First-principles data

Compound  Theory  Remark  Result
the gas-phase reaction AlH2(CH3) → AlH(CH2) + H2  ωB97M(2)//PBE0-D3(BJ)  the same calculation in ωB97M-V missed its lab check on main-group barriers  one-step enthalpy of activation, 298 K 297.7 kJ/mol
TaI₅ + SiH₄ → Ta(SiH₃)I₄ + HI (silylation, gas phase)  r2SCAN-D4//ωB97X-D3(BJ)  not checked against measurements  ΔH‡(298 K) relative to separated reactants on the singlet surface 104.6 kJ/mol
the gas-phase reaction SiMe3(O2CH) → SiHMe3 + CO2  ωB97M(2)//PBE0-D3(BJ)  not checked against measurements  Δ‡H at 298 K (one step) 235.9 kJ/mol
exchange reaction SiF₄(g) + Al(CH₃)₃(g) → SiF₃CH₃(g) + Al(CH₃)₂F(g)  PBE0-D3(BJ)//ωB97X-D3(BJ)  not checked against measurements  ΔH‡(298 K) relative to separated reactants on the singlet surface 23.2 kJ/mol
gas-phase protolysis Ti(N(CH3)2)4 + N2H4 → Ti(N(CH3)2)3(NH2NH) + HN(CH3)2  PW6B95-D3(BJ)//ωB97X-D3(BJ)  the same calculation in ωB97M-V missed its lab check on activation energies  ΔH‡(298 K) relative to separated reactants on the singlet surface 30.8 kJ/mol
the gas-phase reaction SiH3(OSiMe3) → SiH2 + SiMe3(OH)  CCSD(T)//PBE0-D3(BJ)  not checked against measurements  Δ‡H at 298 K (one step) 337.6 kJ/mol
the gas-phase reaction MoF6 + H2O → MoF5(OH) + HF  ωB97M-V//PBE0-D3(BJ)  not checked against measurements; the barrier from the reactants' complex may be much higher  single-step enthalpy barrier at 298 K from separated reactants 60.5 kJ/mol; one-step Gibbs free energy barrier at 298 K and 1 bar relative to the separated reactants 104 kJ/mol; one-step Gibbs free energy barrier at 500 K and 1 bar relative to the separated reactants 134 kJ/mol; one-step Gibbs free energy barrier at 700 K and 1 bar relative to the separated reactants 164 kJ/mol
gas-phase reaction CoBr2 + SiH4 → CoHBr + SiH3Br  ωB97M(2)//PBE0-D3(BJ)  not checked against measurements; the saddle lies below the separated products; oxidative addition wasn't searched  single-step enthalpy barrier at 298 K from separated reactants 83.3 kJ/mol